Simulation summary

formula  space group  method  remark  E_form [eV per atom]
ZrNb2Se4Te2  P3m1  TM  doubtful: it includes the strain energy of another functional's geometry  -0.88
MgSnGe2O6  R3  r2SCAN+rVV10  -  -1.91
Ba2Rh  P63mc  r2SCAN+SOC  -  -0.18
cubic Sr2ScNbO6  #225  N12  -  -3.06
Mg3HgTe4  R3m  DFT-PBEsol  -  -0.65
tetragonal InGdPtGe2  #119  MS-PBEl  -  -0.51
Hf2ZrN  Immm  PET-OMat-S (machine-learned potential)  -  -0.92
cubic HfFeIrZn  #216  DFT (LDA)  -  -0.40
monoclinic IrPtAl4  #12  DFT (LDA)  doubtful: it includes the strain energy of another functional's geometry  -0.73
monoclinic Ba3CaAg4Sn4  #5  DFT-r2SCAN  -  -0.57
tetragonal SrAgBi  #109  DFT (LDA)  doubtful: it includes the strain energy of another functional's geometry  -0.53
tetragonal Ni4AuGa3  #123  DFT-HSE06  doubtful: it includes the strain energy of another functional's geometry  -0.33